Computed values

PBEsol predicts that In₃AlP₂SbAs (space group Cm, #8) has an isotropic aggregate VP of 4.504 km/s, an isotropic aggregate VS of 2.441 km/s and a ΘD (elastic) of 270.9 K.
vdW-DF2 predicts that the neutral Al_Pt defect (8-fold site) in Y₂TiPt₃Al₄ (space group P-4m2, #115) (30-atom supercell) has a density of states within about 0.4 eV of the Fermi energy of 0.677 states/eV per atom.